{"compound": "hydroxylated monoclinic HfO2(-111) surface (2.3 terminal OH/nm², 2.3 bridging OH/nm²)", "system": "surface O atom (bonded to 3 Hf, and to Zr of the adsorbate; 1.5 Å below the adsorbate-free surface's top heavy atom) beside the adsorbed product of the step O-H* + O-Zr(NMe2)3* → (O)2Zr(NMe2)2* + HNMe2 (earlier: Zr(NMe2)4 binds at O-H and loses NMe2 as HNMe2), surface coverage 0.76 nm⁻²", "method": "HSE06 ΔSCF on r2SCAN+rVV10 geometries", "remark": "its lab check passed, but had no case like this; the product may have lower forms", "core-level O 1s binding energy (from the vacuum level of the adsorbate-free surface, calibrated to one measured line) [eV]": 535.29, "core-level O 1s binding-energy shift (relative to the substrate's own line) [eV]": 0.09}
{"compound": "amorphous SiO2 with 4.1 OH per nm²", "system": "O atom (bonded to C and Hf; accepting an H bond from O; one of 4 alike) of intact adsorbed Hf(OiPr)4, coverage 0.34 per nm²", "method": "PBEsol ΔSCF on r2SCAN+rVV10 geometries", "remark": "its lab check passed, but had no case like this; one small patch, and a learned potential made the glass; the surface is metastable, as it has a lower form; at best metastable, as a reacted form is lower", "core-level O 1s binding energy (from the vacuum level of the adsorbate-free surface, calibrated to one measured line) [eV]": 536.48, "core-level O 1s binding-energy shift (relative to the substrate's own line) [eV]": -1.69}